Simulation summary

SrPdGe3 [I4mm]; r2SCAN; permittivity at 633 nm (ε1) -0.74; permittivity at 633 nm (ε2) 13
magnesium rhodium boride (MgRh3B) [#194]; r2SCAN; permittivity at 633 nm (ε1) -2.3; permittivity at 633 nm (ε2) 32
Ca-Pd-Au compound CaPdAu2 [#123]; r2SCAN; permittivity at 633 nm (ε1) -9.1; permittivity at 633 nm (ε2) 10
Sn4SbTe7 [#164]; r2SCAN+rVV10; permittivity at 633 nm (ε1) 9.8; permittivity at 633 nm (ε2) 31
Y-Au-Ga compound Y2AuGa2 [#12]; r2SCAN; permittivity at 633 nm (ε1) -3.6; permittivity at 633 nm (ε2) 15
Y-Co-Al compound Y3Co4Al12 [#194]; r2SCAN; permittivity at 633 nm (ε1) 6.2; permittivity at 633 nm (ε2) 26
Ta-W-Ir compound TaWIr6 [#123]; r2SCAN; permittivity at 633 nm (ε1) 20; permittivity at 633 nm (ε2) 38
Ca-Mg-Ir compound CaMg4Ir [#51]; r2SCAN; permittivity at 633 nm (ε1) -9.4; permittivity at 633 nm (ε2) 11
Ca-Ag-Au compound Ca2AgAu6 [#164]; r2SCAN; permittivity at 633 nm (ε1) -12; permittivity at 633 nm (ε2) 11
Y-Mg-Au compound YMg2Au3 [#164]; r2SCAN; permittivity at 633 nm (ε1) -14; permittivity at 633 nm (ε2) 9.0
Ta-Pt-Cu compound TaPt5Cu2 [#139]; r2SCAN; permittivity at 633 nm (ε1) 4.6; permittivity at 633 nm (ε2) 31
La-Mg-Au-Ga compound LaMgAuGa2 [#44]; r2SCAN; permittivity at 633 nm (ε1) -3.3; permittivity at 633 nm (ε2) 25